Simulation summary

We ran r²SCAN+rVV10 on Ag4Br5F2 [C2/m] and found that its computed layer band gap is 0.00 eV. We ran r²SCAN+rVV10 with HSE06 band edges on Se on Te's site in ScSiTe3 [P-31m] (in the growth that favours it most) and found that its formation energy with Fermi level at valence band top (charge 0) is 0.15 eV. When a (001) slab of ordered AgGaTe0.5Se1.5 [C2] (top layer Ag, then Te, from the bulk band edges) is calculated with HSE06 hybrid DFT, the ionization energy is 5.56 eV. We ran HSE06 hybrid DFT on a (10-12) slab of BIn2O12P3 [P63/m] (top layer O (out of InO), then a half layer of O, a half layer of O, a half layer of O, a half layer of O, P, P, In (out of InO) and 2 O, from the bulk band edges) and found that its ionization energy is 10.54 eV. When a (01-12) slab of AlGaO3 [R32] (top layer 2 O, then GaAl) is calculated with r2SCAN meta-GGA, the surface energy is 1.71 J/m2. When interstitial N in alpha-N4Si3 (under the most favorable growth conditions for the defect) is calculated with r²SCAN with HSE06 band edges, the formation energy with Fermi level in mid gap is 5.45 eV. When a (010) slab of ordered GeTe0.75Se0.25 [P2/c] (top layer Te, then Se, from the bulk band edges) is calculated with HSE06 hybrid DFT, the ionization energy is 4.58 eV. When a random alloy of Ba1.75Sr0.25SiO4 [Pnma] is calculated with r2SCAN meta-GGA, the mixing energy is 5.0 meV/atom, the interaction parameter is 0.159 eV per shared site, the density is 5.33 g/cm³ and the volume above Vegard's law is 0.4 %. When a (100) slab of NPr3S3 [Pnma] (top layer S, then Pr, from the bulk band edges) is calculated with HSE06 hybrid DFT (remark: 4f levels left out), the electron affinity is 3.26 eV. We ran r²SCAN+rVV10 with HSE06 band edges on O at the P position in ordered InAs0.75P0.25 [P-43m] (under the most favorable growth conditions for the defect) and found that its formation energy with Fermi level at valence band top (charge +1) is 1.21 eV and its formation energy with Fermi level at valence band top (charge 0) is 1.86 eV. We ran r²SCAN with HSE06 band edges on C at the As position in ordered Mg0.5Cd0.5SiAs2 [I-4] (under the most favorable growth conditions for the defect) and found that its formation energy with Fermi level at valence band top (charge 0) is 3.03 eV and its formation energy with Fermi level at valence band top (charge -1) is 3.06 eV. We ran r²SCAN with HSE06 band edges on Li on Mg's site in MgZn2O3 [Imm2] (remark: further charges may be stable) and found that its emission width at 300 K (electron capture at charge 0) is 0.51 eV.